[r²SCAN+rVV10] 4-layer stack of H-MoTe2 in AbA BcB CaC AbA stacking, site order: bottom to top, uppercase = anion (remark: not checked against measurements): computed band gap = 1.01 eV
[HSE06 on r²SCAN+rVV10 geometries] polar Pca2₁ phase of HfO₂ with 12.5 cat.% Y and 12.5 cat.% Ta, zero stress, single Hf₂₄Y₄Ta₄O₆₄ SQS, lowest-energy unconstrained switching path found, 32 f.u. reversed: computed band gap (at the transition state) = 5.40 eV
[DFT (PBEsol)] monoclinic (P21/c) Hf0.5Zr0.5O2 with N on 3.12% of the anion sites and compensating vacancies on 1.56% of the O sites, stress-free, one quasi-random Hf16Zr16O61N2 cell (remark: not checked against measurements): computed band gap (counting any defect levels) = 3.56 eV
[HSE06 on r²SCAN+rVV10 geometries] bulk monoclinic (P21/c) HfO2, clamped to the polar phase's lattice in its (001) plane, twofold axis a along the polar phase's long axis (remark: not checked against measurements): computed band gap = 5.78 eV
[DD-PBE0 on r²SCAN+rVV10 geometries] TiO₂ in the rutile structure with Er on 2 of the Ti sites and 1 O site left vacant in 12 formula units, lowest in energy of the configurations tested, no applied stress, space group Pm (remark: not checked against measurements; the rutile cell can't hold a distortion that may lower it; its symmetry isn't settled; 4f levels left out): computed band gap = 3.55 eV
[HSE06 on r²SCAN+rVV10 geometries] (100)-oriented TiO₂/SnO₂ superlattice in the rutile structure, 2 and 1 cation planes in turn, stress-free, space group Pnn2 (remark: not checked against measurements; the rutile cell can't hold a distortion that may lower it): computed band gap = 3.60 eV
[DFT-LDA] anatase TiO2 with 4 interstitial H and 1 Ti vacancy in 8 formula units, stress-free P1 structure, lowest-energy arrangement identified (remark: not checked against measurements): computed band gap = 2.18 eV
[G0W0@PBEsol on r²SCAN+rVV10 geometries] TiO₂ in the rutile structure, (101) film, -1% epitaxial strain, P21/c structure (remark: not checked against measurements): computed band gap = 3.55 eV
[r²SCAN+rVV10] wurtzite InN, 180° domain wall, (213̄0) wall plane, IDB* inversion domain boundary, kinks every 2½ unit cells, wall step by motion of these kinks (remark: not checked against measurements; one structure has almost no gap; small changes of the gap are unreliable): computed band gap (of a single domain, on the supercell's k-mesh) = 0.07 eV, computed band gap (with the walls, on the supercell's k-mesh) = 0.09 eV, valence band edge relative to a single domain's = 0.00 eV, conduction band edge relative to a single domain's = 0.02 eV
[HSE06 on r²SCAN+rVV10 geometries] antipolar orthorhombic (Pbca) Hf0.5Zr0.5O2 with Y on 3.12% of the cation sites, Ga on 3.12% of the cation sites and compensating vacancies on 1.56% of the O sites, stress-free, one quasi-random Hf15Zr15YGaO63 cell (remark: not checked against measurements): computed band gap (counting any defect levels) = 5.32 eV
[hybrid DFT (HSE06)] Al₀.₆₇Sc₀.₃₃N (wurtzite), Lu content 16.7% of cation sites, zero external stress, random alloy modelled by one Al₂₄Sc₁₆Lu₈N₄₈ SQS (remark: this method missed its lab check): computed band gap (counting any defect levels) = 4.11 eV
[DFT (r2SCAN)] AlN, layered hexagonal, buckling suppressed by constraint, Sc dopant on 50% of cation sites, Al₂₄Sc₂₄N₄₈ SQS supercell, one configuration, coherent with wurtzite (0001) at 0% biaxial strain (remark: the same calculation in HSE06 missed its lab check): computed band gap (counting any defect levels) = 1.30 eV
[DD-PBE0 on r²SCAN+rVV10 geometries] perovskite BaTiO3, (110) film clamped to the lattice of SrRuO3, space group Amm2 (remark: not checked against measurements): computed band gap = 3.50 eV
[HSE06 on r²SCAN+rVV10 geometries] charge-compensated Gd/Sc co-doped polar orthorhombic Hf₀.₅Zr₀.₅O₂ (Pca2_1) with Gd on 6.25% and Sc on 6.25% of cation sites and vacancies on 3.12% of O sites, stress-free boundary conditions, one quasirandom Hf₁₄Zr₁₄Gd₂Sc₂O₆₂ simulation cell, whole-cell polarization switching that swaps polar and spacer layers (remark: the polar phase is strongly distorted; 4f levels left out): computed band gap (at the transition state) = 5.38 eV
[DD-PBE0 on r²SCAN+rVV10 geometries] anatase TiO₂ co-doped with 1 Sc and 1 P on Ti sites per 8 formula units, lowest-energy config. found, stress = 0, SG Cm (remark: not checked against measurements): computed band gap = 3.99 eV
[DFT (PBEsol)] Sc-doped tetragonal (P42/nmc) HfO₂ with Sc on 12.5% of cation sites and compensating vacancies on 3.12% of O sites, polar-phase (111) in-plane lattice, ε∥ = 0%, this phase in its lowest-energy epitaxial orientation, single quasirandom Hf₂₈Sc₄O₆₂ supercell (remark: not checked against measurements; the tetragonal cell is distorted, and is tetragonal only on average): computed band gap (counting any defect levels) = 4.24 eV